Simulation summary

## NaRbF<sub>2</sub> in P4/mmm
SCAN results
remark: doubtful: it includes the strain energy of another functional's geometry
energy of mixing from NaF and RbF in the Fm-3m structure: 168.1 meV/atom

## zinc-blende HgSe in F-43m, (110) surface, 8.8 Å film
WC results
remark: doubtful: it includes the strain energy of another functional's geometry
surface energy: 0.24 J/m²

## Pb<sub>5</sub>S<sub>2</sub>Se<sub>3</sub> in C2/m, (110) face, 8.2 Å thin film
DFT-PBE results
mean distance to the nearest neighbour: 2.782 Å
distance between the film's outermost nuclei: 7.027 Å
shortest distance between two atoms: 2.694 Å

## GaIn<sub>2</sub>Sb<sub>3</sub> in Imm2, (010) face, 6.8 Å thin film
PBE+D3 results
remark: doubtful: the gap is so narrow that the bands may be crossed or inverted
calculated smallest direct gap: 0.483 eV

## In<sub>4</sub>CdMgO<sub>8</sub> in F-43m
DFT-PBEsol results
remark: doubtful: it includes the strain energy of another functional's geometry
energy of mixing from MgIn2O4 and CdIn2O4 in the Fd-3m structure: 7.803 meV/atom

## Cu2Sb in P4/nmm, (001) surface, 18.5 Å film
DFT-PBE results
work function: 4.41 eV

## NaCu2 in Fd-3m, Pb substituting for Na, 1 in 8
DFT-PBEsol results
remark: doubtful
substitution energy: -0.23 eV

## antiferrodistortive STO, N atom occupying an O lattice site (NO) (6-fold site), 4.17% N-doped
DFT (LDA) results
net spin moment of the cell: 1 μB
largest spin moment on one atom: 0.389 μB

## Bi<sub>3</sub>Zr<sub>5</sub>As in P6<sub>3</sub>/mcm, neutral vacancy on the As sublattice (VAs), 36-atom supercell
DFT-r2SCAN results
density of states within about 0.4 eV of the Fermi level: 0.565 states/eV per atom

## B<sub>2</sub>NP in P3m1
HSE06@PBE results
calculated smallest direct gap: 1.813 eV

## Ga<sub>2</sub>SeS in P-3m1, nanosheet, thickness of 3 layers
HSEsol results
remark: doubtful
electron affinity: 3.91 eV

## Ag<sub>2</sub>KCsO<sub>2</sub> in Immm
mBJ results
electron effective mass: 0.61 electron masses